Computed values

## Ni₃GeS₄ (I4̄2m, #121), substitutional chromium impurity at the nickel site (site 1 of 2), 1-in-12 replacement
DFT-PBEsol results
energy of substitution: 0.41 eV

## HgGeSe (Pmn21), (100) surface, 9.7 Å film
DFT-PBEsol results
electron affinity: 4.30 eV

## WCrB (Pnma, #62)
DFT-r2SCAN results
volume per atom: 10.7 A^3/atom

## YIn₃N₄ (Pm3̄m, #221), substitutional carbon impurity at the nitrogen site (next to 6 In), 12.5% C-doped
DFT-PBEsol results
density of states N(E) averaged over approximately EF ± 0.4 eV: 0.346 states/eV per atom

## B2 VRu (Pm-3m), Li substituting for V, 1 in 16
r2SCAN-L results
remark: doubtful: it includes the strain energy of another functional's geometry
energy of substitution: -0.90 eV

## europium(III) vanadate, (001) thin film, approximately 11 Å thick
DFT-PBEsol results
largest atomic spin magnetic moment: 6.085 μB

## tavorite-type LiFeSO₄F, neutral vacancy on the lithium sublattice, supercell of 32 atoms
HISS results
remark: doubtful
calculated maximum bandgap in the neighbourhood of the Fermi energy: 3.288 eV

## Fe₂AlGe (P4/mmm, #123), neutral iron antisite on the aluminum site, 32-site supercell, all Δμ = 0 relative to the elemental phases
DFT-r2SCAN results
remark: doubtful: the cells may be in different spin or electronic states, so their differences needn't come from the stated change
energy of formation: 0.18 eV

## Cs₂Au₂SnS₄ (Fddd, #70), neutral vacancy on the sulfur sublattice, supercell of 36 atoms
r2SCAN+D3(BJ)-ATM results
calculated maximum bandgap in the neighbourhood of the Fermi energy: 2.214 eV
calculated highest occupied to lowest unoccupied eigenvalue gap: 2.214 eV

## CoNi₃Cu₂, (0001) thin film, ~12 Å thick, outermost Ni replaced by Pd
DFT-HSE06 results
remark: doubtful: the run may have ended in a false, metastable or unconverged electronic or spin state
WF: 4.83 eV

## BeNaAgSiSe4 (I-4)
DFT-HSE06 results
calculated energy band gap: 2.68 eV

## Sc₆ZrS₈ (Fm3̄m, #225)
HISS results
density of states N(E) averaged over approximately EF ± 0.4 eV: 0.393 states/eV per atom

## Ba₂SH₂ (P3̄m1, #164)
WC results
calculated lowest direct band-gap energy E_dir: 2.377 eV

## Ir₂RhCo₃ (P3m1, #156)
DFT-r2SCAN results
volume per atom: 12.8 A^3/atom

## Ca3Zn2Cd2 (Immm)
DFT-HSE06 results
density of states N(E) averaged over approximately EF ± 0.4 eV: 0.546 states/eV per atom
Voigt–Reuss–Hill shear modulus: 15.73 GPa
polycrystalline Young's modulus (Hill): 40.32 GPa
highest Gamma-point phonon wavenumber of the calculated cell: 186.3 cm⁻¹
ΔH_mix relative to Ca₃Zn₄ (Immm) and Ca₃Cd₄ (Immm): -2.402 meV atom⁻¹
polycrystalline Poisson's ratio ν (Hill average): 0.282

## Sr2CoZnO2Se2 (Cm), neutral Co vacancy, 32-atom cell, from the pure elements
DFT-r2SCAN results
energy of formation: 2.37 eV

## (010)-oriented GeSiC surface (Cm, #8), 8.3 Å thick
optB88-vdW results
remark: doubtful: it includes the strain energy of another functional's geometry
surface energy: 1.30 J m⁻²

## plumbic oxide (Pnma, #62), substitutional bromine impurity at the oxygen site (4-fold site), 1-in-16 replacement
DFT-r2SCAN results
lattice parameter a: 9.745 Å
unit-cell edge length b: 3.445 Å
cell length c: 5.663 Å
average distance from the dopant site to its 4 nearest neighbors: 2.830 Å
per-atom volume change ΔV/V0: 18.12 %

## rhombohedral perovskite lanthanum aluminium oxide, substitutional ruthenium impurity at the aluminum site, 7.14% Ru-doped
DFT-PBEsol results
calculated maximum bandgap in the neighbourhood of the Fermi energy: 1.951 eV
calculated highest occupied to lowest unoccupied eigenvalue gap: 0.000 eV
experimental value: undoped LaAlO3 (perovskite, R-3c): band gap = 5.6 eV

## Nb₂WVS₈ (Pmm2, #25), neutral vanadium antisite on the niobium site (site 2 of 2), supercell of 24 atoms
HLE17 results
remark: doubtful: the cells may be in different spin or electronic states, so their differences needn't come from the stated change
density of states N(E) averaged over approximately EF ± 0.4 eV: 0.229 states/eV per atom
total magnetic moment per cell: 5.812 μB

## Sr₂MgSb₂ (Cmc2₁, #36)
DFT-r2SCAN results
directional harmonic mean hole mass ⟨1/mh*⟩⁻¹: 0.344 m0

## (010)-oriented Sr₂PbSnO₆ surface (P2₁/c, #14), 8.8 Å thick
DFT-HSE06 results
ionization potential: 6.94 eV

## TiNb₃Si₂ (Fmm2, #42)
DFT-PBEsol results
density of states N(E) averaged over approximately EF ± 0.4 eV: 0.694 states/eV per atom
ΔH_mix relative to Ti₂Si (I4/mcm) and Nb₂Si (I4/mcm): -14.50 meV atom⁻¹

## Fe₆CoNi₃ (P4mm, #99), substitutional silver impurity at the iron site (site 1 of 6), 8.33% Ag-doped
DFT-r2SCAN results
total magnetic moment per cell: 40.42 μB
largest atomic spin magnetic moment: 3.108 μB